Computed values

Crystal	Space group	Theory	Result
KCaSbCl6	P312	r²SCAN+rVV10 shifted to the HSE06 gap	threshold energy for direct absorption of 1 per micrometer 4.37 eV; computed blueshift of the absorption onset from the bandgap 0.00 eV; threshold energy for direct absorption of 10 per micrometer 4.46 eV; direct-transition absorption coefficient α(589 nm) 0.00 per μm; ideal solar cell efficiency for a 0.5 μm thick absorber with direct absorption only 0.0 %
C14H8ClCuN4	P2/c	r²SCAN+rVV10	magnitude of the Cl quadrupole coupling constant 13.4 MHz; max. NQR freq. (Cl) 7.63 MHz
Ba12PtAu5	C2/m, No. 12	r²SCAN+rVV10	E_f -0.5 eV per atom
Pd2PtAgAu4	P4/mmm	r²SCAN	L* (CIELAB colour) 80; CIELAB red-green coordinate a* 4; colour coordinate b* 7; C* value in CIELAB color space 8
TiGeTe6	C2/m, No. 12	r²SCAN+rVV10	hole mass 2° off the c-axis 0.19 m₀; hole effective mass along b 0.26 m₀; hole effective mass at 2 degrees from the direction perpendicular to the bc plane 4.9 m₀
Y6P5Br	C2/m	r²SCAN	E_f -1.9 eV per atom
ScHfAg	C2/m, No. 12	r²SCAN	L* (CIELAB colour) 79; CIELAB red-green coordinate a* 4; colour coordinate b* 2; C* value in CIELAB color space 4
CmMnSbO	P4/nmm, No. 129	r²SCAN	Mn-site Vzz 1.33 ×10²¹ V/m²; asymmetry parameter η of the Mn EFG tensor 0.16; magnitude of the Mn quadrupole coupling constant 10.6 MHz; max. NQR freq. (Mn) 3.18 MHz; Sb-site Vzz -2.96 ×10²¹ V/m²; asymmetry parameter η of the Sb EFG tensor 0.12
NaAgCrBr6	P312, No. 149	r²SCAN+U+rVV10	closest Cr–Br contact distance 2.52 Å; closest Ag–Br contact distance 2.72 Å; closest Na–Br contact distance 2.93 Å
Fr2TlInCl6	Fm-3m	r²SCAN+rVV10	Tl 6s orbital occupancy per atom 1.9; centre of gravity of the occupied Tl 6s states with respect to the top of the valence band -3.07 eV; Tl 6p orbital occupancy per atom 0.9; In 5s orbital occupancy per atom 0.8; centre of gravity of the occupied In 5s states with respect to the top of the valence band -7.03 eV; In 5p orbital occupancy per atom 1.5
Rh3CuB2	Ibam, No. 72	r²SCAN	interband imaginary permittivity ε″ at 0.5 eV 63; interband imaginary permittivity ε″ at 0.75 eV 34; interband imaginary permittivity ε″ at 1 eV 36; interband imaginary permittivity ε″ at 1.25 eV 33; interband imaginary permittivity ε″ at 1.5 eV 25; interband imaginary permittivity ε″ at 2 eV 18
Hf3V2Ge3	P63/mcm	r²SCAN	N_5d(EF) of Hf in states/(eV·Hf atom) 0.49; N_3d(EF) of V in states/(eV·V atom) 0.64; N_4s(EF) of Ge in states/(eV·Ge atom) 0.005; N_4p(EF) of Ge in states/(eV·Ge atom) 0.056
Ag2AlGeS4	I-4, No. 82	r²SCAN shifted to the HSE06 gap	computed blueshift of the absorption onset from the bandgap 0.24 eV; threshold energy for direct absorption of 10 per micrometer 0.85 eV; direct-transition absorption coefficient α(589 nm) 3.9 per μm; ideal solar cell efficiency for a 0.5 μm thick absorber with direct absorption only 6.9 %
Pb2Cu2Cl7	C2/m	r²SCAN+U+rVV10	mean atomic volume 27 Å^3/atom
Sr2Ag3Al	Cm	r²SCAN	closest Ag–Al contact distance 2.71 Å; closest Sr–Ag contact distance 3.24 Å
RbNa3Ag2Bi2	Pm, No. 6	r²SCAN shifted to the HSE06 gap+SOC	computed blueshift of the absorption onset from the bandgap 0.21 eV; threshold energy for direct absorption of 10 per micrometer 1.24 eV; direct-transition absorption coefficient α(589 nm) 42 per μm; ideal solar cell efficiency for a 0.5 μm thick absorber with direct absorption only 10.8 %
Al5Si	Cm, No. 8	r²SCAN	L* (CIELAB colour) 97; CIELAB red-green coordinate a* 0.00; colour coordinate b* 0.00; C* value in CIELAB color space 0.00
ZrWRh6	P4/mmm, No. 123	r²SCAN	density of states at the Fermi energy 0.54 per eV per atom
Yb2ZnSe4	Fd-3m, No. 227	r²SCAN+rVV10	mean atomic volume 26 Å^3/atom
Cs3Pb2SnCl9	P-3m1, No. 164	r²SCAN shifted to the HSE06 gap+SOC	computed blueshift of the absorption onset from the bandgap 0.18 eV; threshold energy for direct absorption of 10 per micrometer 2.55 eV; direct-transition absorption coefficient α(589 nm) 3.0 per μm; ideal solar cell efficiency for a 0.5 μm thick absorber with direct absorption only 27.0 %
ScIr2Ga	Fm-3m, No. 225	r²SCAN	closest Ir–Ga contact distance 2.69 Å; closest Sc–Ir contact distance 2.69 Å
RaLaMgRuO6	I-4, No. 82	r²SCAN	net spin moment 0.0 μB per atom
ScCu2As2	P-3m1, No. 164	r²SCAN	Sc-site Vzz 0.24 ×10²¹ V/m²; asymmetry parameter η of the Sc EFG tensor 0.00; magnitude of the Sc quadrupole coupling constant 1.29 MHz; max. NQR freq. (Sc) 0.277 MHz; Cu-site Vzz 0.67 ×10²¹ V/m²; asymmetry parameter η of the Cu EFG tensor 0.00
YPt6Zn	P4/mmm	r²SCAN	Bader volume averaged over Y sites 12.0 Å³; Bader volume averaged over Pt sites 17.7 Å³; Bader volume averaged over Zn sites 9.9 Å³